- RuTc₂C (P-6m2): linear response in r²SCAN electron-phonon coupling constant λ 0.43
- Tc₃Ti (Fm-3m): linear response in PBEsol electron-phonon coupling constant λ 1.00
- CoCaSi (P4/nmm): linear response in PBEsol electron-phonon coupling constant λ 0.34
- AuAgBa₂ (Amm2): linear response in PBEsol electron-phonon coupling constant λ 0.30
- SrBa₂Si₆ (P-3m1): linear response in PBEsol electron-phonon coupling constant λ 0.36
- Ir₃ScLu₂ (P-3m1): linear response in PBEsol electron-phonon coupling constant λ 0.06
- RuPtIn2Sn2 (R-3m): linear response in PBEsol electron-phonon coupling constant λ 0.64
- CoLi₂H₄ (I4/mmm): linear response in PBEsol electron-phonon coupling constant λ 0.07
- Sn₃InTe₄ (Pm-3m): linear response in PBEsol electron-phonon coupling constant λ 0.51
- Li₄Si₂H (Cmmm): linear response in PBEsol electron-phonon coupling constant λ 0.20
- LaAg3Al2 (P6/mmm): linear response in PBEsol electron-phonon coupling constant λ 0.63
- Al₂Ti₅C₂N (R-3m): linear response in PBEsol electron-phonon coupling constant λ 0.23
- LaPd2B2C (I4/mmm): linear response in PBEsol electron-phonon coupling constant λ 0.46
- LiCePd6 (Fm-3m): linear response in PBEsol electron-phonon coupling constant λ 0.21
- Al₃Zr₂ (Fdd2): linear response in PBEsol electron-phonon coupling constant λ 0.32
- Cu₄PtSc (F-43m): linear response in PBEsol electron-phonon coupling constant λ 0.36
- Ga₃IrLi₂ (P-3m1): linear response in PBEsol electron-phonon coupling constant λ 0.90
- AlGaCa₂Si₂ (Imm2): linear response in PBEsol electron-phonon coupling constant λ 1.31
- NiAs-type TiS: linear response in PBEsol electron-phonon coupling constant λ 0.43
- Mg₂La (P6₃/mmc): linear response in PBEsol electron-phonon coupling constant λ 1.12
- NbZrAs (I4/mmm): linear response in PBEsol electron-phonon coupling constant λ 0.57
- Cd₃Nb (Pm-3m): linear response in PBEsol electron-phonon coupling constant λ 0.14
- PdSrC₃ (P6/mmm): linear response in PBEsol electron-phonon coupling constant λ 0.37
- Mo₂SrN₂ (P-3m1): linear response in PBEsol electron-phonon coupling constant λ 0.37